DFT results

formula & space group & system & functional & remark & result \\
\hline
4H-SiC & P63mc & vacancy of Si next to interstitial H, 4H polytype, charge -1, spin 1, on the hexagonal site of Si, about C3v symmetry, nucleus: H with 1 C at 1.10 Å, part of the defect, 2.49 Å from the atom with the most spin & hybrid DFT (HSE06) & - & isotropic component of the ¹H hyperfine tensor 0.36 MHz; ¹H anisotropic hyperfine constant b (A∥ = a + 2b) 0.52 MHz; spin density integrated over the atom's Voronoi cell 0.036 electrons \\
HfSiO$_4$ & I4$_1$/amd & complex formed by a Hf monovacancy and a H interstitial defect, charge 0, spin 1/2, about C1 symmetry, nucleus: H with 1 O at 0.97 Å, part of the defect, 2.74 Å from the atom with the most spin & hybrid DFT (HSE06) & this charge is never the stable one & isotropic component of the ¹H hyperfine tensor 0.01 MHz; ¹H anisotropic hyperfine constant b (A∥ = a + 2b) 3.25 MHz; spin density integrated over the atom's Voronoi cell 0.000 electrons \\
zinc-blende SiGe & F$\bar{4}$3m & complex formed by a C substitutional on Si and a H interstitial defect, an ordered alloy, charge 0, spin 1/2, about C3v symmetry, nucleus: H with 1 C at 1.11 Å, part of the defect, 2.16 Å from the atom with the most spin & PBEsol on HSE06 geometries & - & isotropic component of the ¹H hyperfine tensor -8.80 MHz; ¹H anisotropic hyperfine constant b (A∥ = a + 2b) 12.3 MHz; spin density integrated over the atom's Voronoi cell 0.104 electrons \\
alpha-Al$_2$O$_3$ & R$\bar{3}$c & complex formed by an Al monovacancy and a H interstitial defect, charge -1, spin 1/2, about C1 symmetry, nucleus: H with 1 O at 0.98 Å, part of the defect, 2.49 Å from the atom with the most spin & r2SCAN on HSE06 geometries & - & isotropic component of the ¹H hyperfine tensor 0.02 MHz; ¹H anisotropic hyperfine constant b (A∥ = a + 2b) 4.07 MHz; spin density integrated over the atom's Voronoi cell 0.002 electrons \\
diamond cubic Si & - & complex formed by Au at a substitutional site and a H interstitial defect, charge -1, spin 1/2, about C1 symmetry, nucleus: H with 1 Au at 1.62 Å, part of the defect, 2.62 Å from the atom with the most spin & PBEsol on HSE06 geometries & - & isotropic component of the ¹H hyperfine tensor -5.33 MHz; ¹H anisotropic hyperfine constant b (A∥ = a + 2b) -1.35 MHz; spin density integrated over the atom's Voronoi cell 0.019 electrons \\
monoclinic ZrO$_2$ & - & complex formed by a H interstitial defect and an O interstitial, charge 0, spin 1/2, about C1 symmetry, nucleus: H with 1 O at 0.97 Å and 1 Zr at 2.54 Å, part of the defect, 2.31 Å from the atom with the most spin & PBEsol on HSE06 geometries & this charge is never the stable one & isotropic component of the ¹H hyperfine tensor -16.1 MHz; ¹H anisotropic hyperfine constant b (A∥ = a + 2b) 13.7 MHz; spin density integrated over the atom's Voronoi cell 0.006 electrons \\
monoclinic Ga$_2$O$_3$ & - & complex formed by a Ga monovacancy and a H interstitial defect, charge -1, spin 1/2, on the Ga site with 4 O at a mean 1.84 Å, about Cs symmetry, nucleus: H with 1 O at 0.97 Å, part of the defect, 6.45 Å from the atom with the most spin & hybrid DFT (HSE06) & - & isotropic component of the ¹H hyperfine tensor 0.01 MHz; ¹H anisotropic hyperfine constant b (A∥ = a + 2b) 0.32 MHz; spin density integrated over the atom's Voronoi cell 0.000 electrons \\
h-BN & P6$_3$/mmc & complex formed by a B monovacancy and a H interstitial defect, at the measured lattice, charge 0, spin 1, about C2v symmetry, nucleus: H with 1 N at 1.02 Å, part of the defect, 1.96 Å from the atom with the most spin & PBEsol on HSE06 geometries & - & isotropic component of the ¹H hyperfine tensor 3.03 MHz; ¹H anisotropic hyperfine constant b (A∥ = a + 2b) 9.55 MHz; spin density integrated over the atom's Voronoi cell 0.091 electrons \\
ZnGaInO$_4$ & P2/m & complex formed by a Ga monovacancy and a H interstitial defect, Ga and Zn ordered in rows, charge -1, spin 1/2, about C1 symmetry, nucleus: H with 1 O at 0.98 Å, part of the defect, 2.71 Å from the atom with the most spin & DD-PBE0 on HSE06 geometries & this charge is never the stable one & isotropic component of the ¹H hyperfine tensor 0.12 MHz; ¹H anisotropic hyperfine constant b (A∥ = a + 2b) 2.98 MHz; spin density integrated over the atom's Voronoi cell -0.001 electrons \\
β-Si$_3$N$_4$ & - & complex formed by a H interstitial defect and a H interstitial defect, charge -1, spin 1/2, about Cs symmetry, nucleus: H with 1 H at 0.74 Å, part of the defect, 2.84 Å from the atom with the most spin, mean of 2 alike & PBEsol on HSE06 geometries & this charge is never the stable one & isotropic component of the ¹H hyperfine tensor -0.34 MHz; ¹H anisotropic hyperfine constant b (A∥ = a + 2b) 1.89 MHz; spin density integrated over the atom's Voronoi cell 0.000 electrons \\
wurtzite GaN & - & complex formed by a Fe substitutional on Ga and a H interstitial defect, charge 0, spin 2, about Cs symmetry, nucleus: H with 1 N at 1.02 Å and 1 Fe at 1.87 Å, part of the defect, 1.87 Å from the atom with the most spin & PBEsol on HSE06 geometries & - & isotropic component of the ¹H hyperfine tensor -0.75 MHz; ¹H anisotropic hyperfine constant b (A∥ = a + 2b) 9.09 MHz; spin density integrated over the atom's Voronoi cell 0.016 electrons \\
MgO & Fm-3m & vacancy of Mg next to interstitial H, charge +1, spin 1, about Cs symmetry, nucleus: H with 1 O at 0.98 Å, part of the defect, 3.14 Å from the atom with the most spin & PBEsol on HSE06 geometries & HSE06, which gave the structure, may spread the hole too far & isotropic component of the ¹H hyperfine tensor -0.09 MHz; ¹H anisotropic hyperfine constant b (A∥ = a + 2b) 1.09 MHz; spin density integrated over the atom's Voronoi cell -0.001 electrons \\
monoclinic HfO$_2$ & P2$_1$/c & complex formed by an Al substitutional on Hf and a H interstitial defect, charge +1, spin 1/2, about C1 symmetry, nucleus: H with 1 O at 0.97 Å, part of the defect, 3.09 Å from the atom with the most spin & r2SCAN on HSE06 geometries & a lower, rearranged state exists & isotropic component of the ¹H hyperfine tensor -0.76 MHz; ¹H anisotropic hyperfine constant b (A∥ = a + 2b) 1.91 MHz; spin density integrated over the atom's Voronoi cell 0.001 electrons \\
sinoite (Si$_2$N$_2$O) & - & complex formed by a N antisite on the O site and a H interstitial defect, charge +1, spin 1/2, about Cs symmetry, nucleus: H with 1 N at 1.03 Å, part of the defect, 1.03 Å from the atom with the most spin & hybrid DFT (HSE06) & - & isotropic component of the ¹H hyperfine tensor -41.9 MHz; ¹H anisotropic hyperfine constant b (A∥ = a + 2b) 21.7 MHz; spin density integrated over the atom's Voronoi cell 0.027 electrons; integrated s spin density inside the atomic PAW sphere -0.010 electrons; p contribution to the site's PAW-sphere spin magnetisation 0.005 electrons \\